Crystal	System	Method	Remark	Ru-N distance in the transition state (breaking bond) [Å]	N-H distance in the transition state (forming bond) [Å]	Magnitude of the transition state's imaginary frequency (rigid slab) [cm-1]	Net Bader charge on the adsorbate in the transition state [e]	Zero-point correction to the forward barrier [eV]
reaction Ru(Me-amd)2(CO)2* + H* → Ru(Me-amd)(CO)2* + HMe-amd* on Ru(0001) precovered with 10.1 H per nm²	1.59 nm² cell, HMe-amd: N,N'-dimethylacetamidine, Me-amd: N,N'-dimethylacetamidinate	rev-vdW-DF2	the search may have missed a lower arrangement of the layer; the barrier may be too low, as DFT didn't follow the whole path	3.50	1.41	988	-0.67	-0.12
reaction Ru(Me-amd)* + H* → Ru* + HMe-amd* on Al/Ru-terminated RuAl(110)	HMe-amd: N,N'-dimethylacetamidine, Me-amd: N,N'-dimethylacetamidinate	rev-vdW-DF2	the saddle is only one stage's, and another may be higher; DFT didn't follow the whole path	2.09	1.47	1192	-1.02	-0.05